formula & space group & case & functional & remark & result \\
\hline
monoclinic ZrO₂ & P2₁/c & oxygen–zirconium divacancy, S = 1/2 center of charge -3 and roughly C1 symmetry, on the O site coordinated by 3 Zr at 2.09 Å on average & DD-PBE0 on HSE06 geometries & - & N↑ − N↓ summed over all O atoms 0.28 electrons; N↑ − N↓ summed over all Zr atoms 0.72 electrons \\
NH₂/NH-terminated β-Si₃N₄(0001) with 6.0 NH₂ nm⁻² and 6.0 NH nm⁻² & - & Si atom (in C4H12NSi; bonded to 2 H and N, and to N of the surface) of the adsorbed product of the step N-H* + SiH2(NHtBu)2 → N-SiH2(NHtBu)* + tBuNH2, coverage 0.67 × 10¹⁴ cm⁻² & r²SCAN on r²SCAN+rVV10 geometries & the product may have lower forms & ground-state QTAIM charge of Si 2.87 e; Bader charge of Si with the core hole (hole charge included) 2.46 e; change in adsorbate Bader electron population from the ground state to the core-hole state (overestimates electron transfer) 0.33 \\
SiH3N(C(CH3)(NCH3))(CH3) adsorbed on Ru/Si-terminated CsCl-type RuSi(110) & - & - & rev-vdW-DF2 & this method missed its lab check on binding energies; some starts fell apart, so it may be short-lived & Gibbs free energy change on adsorption (harmonic) at 200 °C and 10 Pa -0.76 eV; Gibbs free energy change on adsorption (harmonic) at 300 °C and 10 Pa -0.44 eV; Gibbs free energy change on adsorption (harmonic) at 400 °C and 10 Pa -0.13 eV \\
Hf(OEt)4 adsorbed on amorphous SiO2 with 4.1 OH per nm² & - & molecularly adsorbed at 0.34 per nm² & r²SCAN+rVV10 & one small patch, and a learned potential made the glass; the surface is metastable, as it has a lower form; at best metastable, as a reacted form is lower in r2SCAN+rVV10 & min. d(Hf–O), adsorbate Hf to surface O 2.37 Å; shortest hydrogen bond donated by surface O-H groups, H···O distance 1.53 Å; maximum adsorption-induced Hf–O bond length change 0.085 Å; maximum adsorption-induced C–O bond length change 0.038 Å \\
Al vacancy on Al/Cu-terminated D513 Cu2Al3(11-20) & - & surface reconstruction not considered & PBEsol + transition-state theory with r²SCAN vibrations & the same calculation in r2SCAN missed its lab check on pure metals' adatoms; this ideal face wouldn't be stable in equilibrium & log10 of the single-defect diffusivity transverse to [001] in cm² s⁻¹ at 300 °C -8.2; decimal logarithm of the thickness-weighted surface mass diffusivity δD in cm³/s at 100 °C, across [001], in the stoichiometric crystal -33.0; decimal logarithm of the thickness-weighted surface mass diffusivity δD in cm³/s at 300 °C, across [001], in the stoichiometric crystal -24.7; decimal logarithm of the thickness-weighted surface mass diffusivity δD in cm³/s at 400 °C, across [001], in the stoichiometric crystal -22.4 \\
4H-SiC & - & Ti in an interstitial position, net magnetization 1 μB (q = +3), 2 μB (q = +2) & HISS & this method missed its lab check & (2+/3+) charge transition level above the VBM 0.90 eV; (2+/3+) charge transition level below the CBM 2.78 eV \\
product complex of the gas-phase ligand exchange Cu(Me-amd) + Si2H6 → CuH + CH3NC(CH3)N(CH3)SiH2SiH3 & - & singlet; Me-amd: N,N'-dimethylacetamidinate & r²SCAN-D4//ωB97X-D3(BJ) & not checked against measurements & enthalpy minus the summed enthalpies of the isolated reactants, all at 298 K -178.4 kJ/mol \\
InGaZnO₄ & P2/m & Al-for-Zn substitution paired with a N-for-O substitution, Ga and Zn ordered in rows, charge 0, on the O site with 2 Ga at 1.89 to 1.90 Å and 2 Zn at 1.99 to 2.34 Å, atom: N with 2 Ga at 1.89 Å, 1 Zn at 1.95 Å and 1 Al at 1.99 Å, part of the defect & HSE06 ΔSCF on r²SCAN geometries & such values missed their lab check & N 1s core-level shift with respect to N_O in the -1 charge state 0.80 eV \\
CH₃CC adsorbed on Ru(0001) already carrying 3.9 N adatoms per square nanometre & - & surface cell area 1.02 nm² & rev-vdW-DF2 & the search may have missed a lower arrangement of the layer & minimum bond length from adsorbed-species carbon to surface ruthenium 1.94 Å; longest C-C bond length in the adsorbate 1.49 Å; carbon–hydrogen bond length in the adsorbate 1.10 Å \\
aqueous-phase Ge–H bond breaking induced by HF₂⁻ in the GeH(SiH₃)₂–H cluster representing SiGe & - & with 3 extra water molecules treated explicitly, 1 mol L⁻¹ etchant, direct pathway involving no adduct & LC-ωPBE-D3(BJ)/SMD//B3LYP-D4 & this method missed its lab check; ωB97M-V's barriers for Ge and SiGe are far above those from measured etch rates & Gibbs free energy of activation ΔG‡ at 25 °C for the greatest climb from the reactants or any previously reached minimum 142.5 kJ/mol; per-bond log10 TST rate (rate in s⁻¹) for 1 M etchant at T = 25 °C -12.2 \\
dissociative electron attachment to gas-phase MoOBr₂ yielding O⁻ and MoBr₂ & - & - & ωB97M-V//ωB97X-D3(BJ) & not checked against measurements; unsure, as CCSD(T) disagrees & reaction threshold energy from thermochemistry at 0 K 5.03 eV \\
0.25 ML O(fcc)/Ir(111)-(2×2) & - & C atom (bonded to 2 H, O and C) of intact adsorbed EtOH, coverage 0.98 × 10¹⁴ cm⁻² & r²SCAN+rVV10 & - & bonded C–H distance 1.09 Å; bonded C–O distance 1.46 Å; bond length d(C-C) 1.50 Å; z coordinate relative to the highest non-hydrogen atom of the slab without adsorbate 2.0 Å \\
gaseous TeO2(OH)2 & - & name: dihydroxodioxotellurium & ωB97X-D3(BJ) & - & vibrational zero-point energy 0.905 eV; lowest harmonic vibrational wavenumber 169 cm⁻¹; maximum harmonic vibrational wavenumber 3817 cm⁻¹ \\
LaCuGe₂ & Cmcm & structure optimized with r2SCAN, axes chosen so that b > a > c & LAK + Boltzmann transport with a constant mean free path & the same calculation in r2SCAN missed its lab check; the mean Hall coefficient's sign depends on the scattering that is assumed; so anisotropic that a polycrystal's value can lie far from the mean & ordinary low-field Hall coefficient RH for B ∥ a at 295 K (negative for electrons) 1.16 ×10⁻¹⁰ m³/C; ordinary RH at 295 K (H ∥ b, low-field limit, negative if electron-like) -1.75 ×10⁻¹⁰ m³/C; ordinary Hall coefficient R0 in the low-field limit (T = 295 K, H ∥ c, negative for electrons) -0.499 ×10⁻¹⁰ m³/C; ordinary ⟨RH⟩ (295 K, B → 0, orientation average) -0.365 ×10⁻¹⁰ m³/C \\
gas-phase conversion of RuOF₄ to RuO(NH₂NH)F₃ via protonolysis by N₂H₄ with release of HF & - & - & ωB97X-D3(BJ) & - & ΔrS(298 K, 1 bar) -12.3 J/(mol K); ΔZPVE from reactants to products -6.7 kJ/mol \\
(110)-oriented TiC surface & Fm3̄m & topmost C site, optimized 1×1 slab, 15.3 Å thick, cut between layers with spacing d = 1.53 Å, Ti + C termination at both top and bottom & r2SCAN & - & vertical shift from the bulk lattice site (positive towards the vacuum) -0.01 Å; magnitude of the lateral shift from the unrelaxed bulk position 0.00 Å; QTAIM atomic charge -1.56 e; shortest C-Ti interatomic distance 2.134 Å \\
F⁻-induced Si–C bond rupture in Si(OH)F₂-CH₂SiH₃ (a molecular model of SiC or SiCO) in aqueous media & - & plus 3 explicit H2O, etchant conc. 1 M, proceeding associatively & ωB97M-V/SMD//B3LYP-D4 & this method missed its lab check & Gibbs free energy of activation ΔG‡ at 25 °C for the greatest climb from the reactants or any previously reached minimum 137.8 kJ/mol; per-bond log10 TST rate (rate in s⁻¹) for 1 M etchant at T = 25 °C -11.4; dilute-limit log k at 25 °C (k = second-order Eyring rate constant per bond in M⁻¹ s⁻¹) -11.4 \\
In-Zn-O in the amorphous phase (In:Zn at. ratio 2:1) & - & O atom (neighbours In at 2.12 Å (which has 6 O), In at 2.14 Å (3 O), Zn at 2.15 Å (4 O), In at 2.20 Å (5 O); 2.47 Å from the defect) at an O vacancy holding one H (charge 0; as H on metal; the missing O was bonded to 3 In; nearest metals In at 2.0 Å, In at 2.0 Å, In at 2.7 Å, In at 3.4 Å and In at 3.5 Å) & HSE06 on r²SCAN geometries & a learned potential made the glass; it may ionize in a larger cell; this form is never the stable one in HSE06 & spin-up minus spin-down s-electron count in the atomic PAW sphere 0.004 electrons; np↑ − np↓ within the atomic PAW sphere 0.037 electrons \\
V_O–N complex near the a-SiO₂/a-InGaZnO₄ interface & - & 1.3 Å into the a-InGaZnO₄ from interface 1 & r2SCAN & one site in one model; a metastable level in HSE06; the glass itself may hold the carrier; the passivant doesn't stay bonded at the defect; includes a wider rearrangement of the stack; the same calculation in HSE06 missed its lab check & (+3/+2) charge transition level above the a-InGaZnO₄ VBM 0.86 eV \\
Ga-substituted wurtzite Al₀.₈₃Sc₀.₁₇N (8.33% cation-site substitution) & - & σ = 0, Al₃₆Sc₈Ga₄N₄₈ SQS (one configuration), homogeneous P reversal, wurtzite → h-BN-like → inverted wurtzite & r²SCAN+rVV10 & - & half of the polarisation reversal 2P_s along the c-axis 124.2 μC/cm²; mean anion–cation relative displacement 1.144 Å; effective charge per anion over the polarization reversal path -2.99 e \\
ethylenediamine-assisted hydrolysis of the Si–O bond in Si(OSiH₃)₂F-OSiH₃ (SiO₂ cluster model) in aqueous solution & - & plus 3 explicit H2O, etchant conc. 1 M, proceeding associatively & ωB97M-V/C-PCM//B3LYP-D4 & this method missed its lab check; the change with temperature is unreliable & per-bond log10 TST rate (rate in s⁻¹) for 1 M etchant at T = 80 °C 4.9 \\
gaseous Al(iPr-amd)I2 & - & iPr-amd: N,N'-diisopropylacetamidinate & PBE0-D3(BJ) & - & molecular dipole moment 6.42 D; HOMO level -6.72 eV; calculated HOMO-LUMO gap 6.11 eV; zero-point vibration energy 650.1 kJ/mol; absolute entropy at 298 K and standard pressure 584 J/(mol K) \\
bare TiSi₂ (C54) (001) & - & reaction MoOF4 → MoF4* + O* (with further changes of bonds), 1.57 nm² supercell & r²SCAN+rVV10 & other bonds change too; the slab has a lower form & Bader charge of the reacting Ti atom at the transition state 1.56 e; Bader charge of the reacting Si atom at the transition state -0.46 e; Bader charge of the reacting Mo atom at the transition state 1.60 e; Bader charge of the reacting O atom at the transition state -1.46 e \\
gaseous AlMeF2 & - & name: difluoro(methyl)aluminium & binary-encounter-Bethe (BEB) theory on Hartree-Fock orbitals with an ωB97M-V threshold & not checked against measurements & Maxwell-averaged electron ionisation rate coefficient ⟨σv⟩ at Te = 2 eV 4.6e-17 m³/s; Maxwell-averaged electron ionisation rate coefficient ⟨σv⟩ at Te = 3 eV 5.6e-16 m³/s; Maxwell-averaged electron ionisation rate coefficient ⟨σv⟩ at Te = 5 eV 5.2e-15 m³/s; Maxwell-averaged electron ionisation rate coefficient ⟨σv⟩ at Te = 10 eV 3.6e-14 m³/s \\